First-principles data

With DFT-HSE06, we obtain for a (11-20)-oriented surface of Y2CN2O2 [P-3m1] (9.2 Å thick film) a theoretical band gap of 4.05 eV.

With r2SCAN+rVV10, we obtain for the Vac_O^{0} defect (site 1 of 3) in NiSiO3 (nickel metasilicate) [C2/c] (40-atom simulation cell) a net spin moment of the cell of 16 μB and a largest spin moment on one atom of 1.718 μB.

With DFT-r2SCAN, we obtain for a (101)-oriented surface of Sr8Ag [I4/mmm] (8.4 Å thick film) a surface energy of 0.32 J/m2.

With MACE-MPA-0 (machine-learned potential), we obtain for Mn2Ir2Ni5 [C2/m] an energy of formation of -0.08 eV/atom.